When the gas-phase silylation Mo(CH2CHCH2)4 + Si2H6 → Mo(CH2CHCH2)3(SiH3) + SiH3CH2CHCH2 is calculated with PW6B95-D3(BJ)//ωB97X-D3(BJ) (remark: not checked against measurements), the heat of reaction ΔH at 298 K is 11.8 kJ mol⁻¹.
We ran r2SCAN meta-GGA on a free-standing (0001) slab, 1.47 nm thick, of trigonal tantalum heminitride (space group P-3m1, no. 164) (atomic layers: 9, termination: Ta on N (both surfaces), as-cut outer layer spacing: 1.26 Å, temperature: 300 K, current direction: [11-20], projection: atomic spheres) and found that its layer-resolved ballistic conductance fraction (layer 1 from the top, Ta plane) is 15.0 %, its layer-resolved ballistic conductance fraction (layer 2 from the top, N plane) is 2.1 %, its layer-resolved ballistic conductance fraction (layer 3 from the top, Ta plane) is 15.7 %, its layer-resolved ballistic conductance fraction (layer 4 from the top, Ta plane) is 16.2 % and its layer-resolved ballistic conductance fraction (layer 5 from the top, N plane) is 1.8 %.
When an ordered alloy formed by replacing 1 out of every 8 Al atoms with Mg in aluminium nitride (space group P63mc, no. 186) (wurtzite-type, modeled with an uncharged Al7MgN8 cell in space group P3m1) is calculated with r2SCAN meta-GGA (remark: good to about 1 Å³), the volume change per Mg atom relative to the pure host is 5.1 Å^3.
We ran LAK on r2SCAN geometries on an In atom (bonded to 6 O; 3.29 Å from the defect) at interstitial H (charge +1; as a hydroxyl; nearest metals Ga at 2.3 Å, Ga at 2.5 Å, Ga at 2.6 Å, Ga at 2.7 Å and Ga at 2.9 Å) in amorphous ternary oxide containing indium and gallium in a mole ratio of 1 to 5 (remark: such values missed their lab check, which had only other elements; a learned potential made the glass) and found that its ¹¹⁵In NMR quadrupolar coupling parameter C_Q is 215 MHz.
When Be on C's site in 4H-SiC (space group P63mc) (4H polytype, charge -1, spin 1/2, on the quasi-cubic site of C, about Cs symmetry, nucleus: Si with 4 C at 1.88 to 1.90 Å, 4.76 Å from the atom with the most spin, mean of 2 alike) is calculated with DD-PBE0 on HSE06 geometries (remark: rough, as it's sensitive to the k-mesh; the isotropic part lacks core polarization), the isotropic hyperfine interaction with the ²⁹Si nucleus is -3.53 MHz and the anisotropic HF interaction constant b for ²⁹Si (defined by A∥ = a + 2b) is -2.76 MHz.
We ran ωB97M-V/SMD//B3LYP-D4 on the aqueous cleavage of the Si-N bond of Si(NHSiH3)2(NH2)-NHSiH3 (a cluster model of silicon nitride) by H3PO4 with H3O⁺ (3 further explicit waters, etchant at 1 mol/L, its parts already together, associative path) (remark: this method missed its lab check; the change with temperature is unreliable; ωB97M-V's Si-N barriers are far below those from measured etch rates) and found that its activation free energy at 80 °C (largest rise from the reactants or any earlier minimum) is 42.4 kJ mol⁻¹, its log10 k (Eyring, per bond, k in s⁻¹, 80 °C, 1 M preassociated etchant) is 6.6, its activation free energy at 160 °C (largest rise from the reactants or any earlier minimum) is 46.5 kJ mol⁻¹ and its log10 k (Eyring, per bond, k in s⁻¹, 160 °C, 1 M preassociated etchant) is 7.3.
We ran HSE06 on r2SCAN+rVV10 geometries on perovskite-type SrZrO3 co-doped on the O sublattice with 1 N and 1 F per 8 formula units (space group P1, fully optimized lattice, most stable atomic arrangement found) (remark: not checked against measurements) and found that its computed band gap is 4.63 eV.
When an O atom (bonded to 3 In and 1 Ga; 2.75 Å from the defect) at an O vacancy holding two H (charge +2; as one H on metal and a hydroxyl; the missing O was bonded to 2 Ga; nearest metals Ga at 1.8 Å, Ga at 2.0 Å, Ga at 2.7 Å, In at 3.3 Å and In at 3.5 Å) in amorphous In-Ga oxide (In:Ga = 1:2) is calculated with LAK on r2SCAN geometries (remark: such values missed their lab check; a learned potential made the glass), the oxygen-17 quadrupolar coupling C_Q is 3.30 MHz.